First-principles data

Nb$_{2}$O$_{5}$ in Fdd2 / HSE06 / calculated band gap 5.51 eV; vs experiment: Nb2O5 (phase not stated): band gap = 3.4 eV (approximate)